an amorphous Ti0.50Si0.50 contact on Si (sample 14) with Sb in place of the Si atom at site 4 in the film (adjacent to 5 Ti and 3 Si) was studied in r²SCAN (VASP, relaxed), where its ΔE_seg (bulk reference) equals 0.196 eV, its shift in the Schottky barrier for electrons equals 0.00136 eV and its extra volume due to the impurity atom equals 7.12 Å3.

Within HSE06 (VASP, unrelaxed), the arsenic dopant replacing germanium at site 2 of atomic plane 2 (coordinated by 4 Ge) at the interface between germanium and amorphous Ti0.50Ge0.50, sample 1 is found to have a ΔE_seg (bulk reference) of -0.498 eV and a shift in the Schottky barrier for electrons of -0.427 eV.

Within r²SCAN (VASP, relaxed, spin orbit: False), a substitutional indium impurity at the a-Ti0.33(Si,Ge)0.67-on-Si0.5Ge0.5 contact (sample 3, atomic plane 1, Si site 1, first shell of 1 Ge and 3 Si) is found to have a ΔE_seg (bulk reference) of -0.48 eV, a shift in the Schottky barrier for electrons of 0.292 eV and an extra volume due to the impurity atom of 5.10 Å3.

an amorphous Ti0.50Si0.50 contact on Si (sample 3) with B in place of the Si atom at site 2 in the film (adjacent to 4 Ti and 4 Si) was studied in r²SCAN (VASP, relaxed), where its ΔE_seg (bulk reference) equals -0.193 eV, its shift in the Schottky barrier for electrons equals 0.0595 eV and its extra volume due to the impurity atom equals -5.38 Å3.

Within r²SCAN (VASP, relaxed), the boron dopant replacing silicon at site 1 of atomic plane 2 (coordinated by 4 Si) at the interface between silicon and amorphous Ni0.50Si0.50, sample 2 is found to have a ΔE_seg (bulk reference) of -0.314 eV, a shift in the Schottky barrier for electrons of 0.294 eV and an extra volume due to the impurity atom of -8.28 Å3.

the selenium dopant replacing silicon at site 4 of atomic plane 3 (coordinated by 4 Si) at the interface between silicon and amorphous Ti0.33Si0.67, sample 2 was studied in PET-MAD (a learned potential, unrelaxed), where its ΔE_seg (bulk reference) equals -0.131 eV.

Within HSE06 + spin-orbit coupling, P substituting for Ge in plane 4 (site 4, 1 Ge and 3 Si neighbors) at the a-Ti0.33(Si,Ge)0.67/Si0.5Ge0.5 interface, sample 2 is found to have a ΔE_seg (bulk reference) of -0.663 eV and a shift in the Schottky barrier for electrons of -0.964 eV.

Within PET-MAD (a learned potential, unrelaxed), a-Ti0.62(Si,Ge)0.38/Si0.5Ge0.5 contact sample no. 1 with S_Ge at film site no. 10 (8 Ti + 1 Si coordination) is found to have a ΔE_seg (bulk reference) of -2.48 eV.

Within HSE06 + spin-orbit coupling, the sulfur dopant replacing silicon at site 1 of atomic plane 1 (coordinated by 4 Si) at the interface between silicon and amorphous Ti0.33Si0.67, sample 2 is found to have a ΔE_seg (bulk reference) of -1.82 eV and a shift in the Schottky barrier for electrons of -0.488 eV.

the arsenic dopant occupying germanium site 1 in atomic plane 1, surrounded by 1 Ti, 1 Ge and 3 Si atoms, in sample 1 of the interface between Si0.5Ge0.5 and amorphous Ti0.62(Si,Ge)0.38 was studied in PET-MAD (a learned potential, unrelaxed), where its ΔE_seg (bulk reference) equals -0.307 eV.

the Sn-on-Si defect in atomic layer 4 (site 8, next to 4 Si atoms) of the Si/amorphous Ti0.50Si0.50 junction, wide sample 9 was studied in r²SCAN (VASP, relaxed), where its ΔE_seg (bulk reference) equals -0.0937 eV, its shift in the Schottky barrier for electrons equals -0.0102 eV and its extra volume due to the impurity atom equals 7.50 Å3.

B for Si in plane 4 (site 2, with 4 Si as neighbours) at a contact of amorphous Hf0.50Si0.50 on Si, sample 1 was studied in r²SCAN (VASP, relaxed), where its ΔE_seg (bulk reference) equals -0.359 eV, its shift in the Schottky barrier for electrons equals 0.842 eV and its extra volume due to the impurity atom equals -10.7 Å3.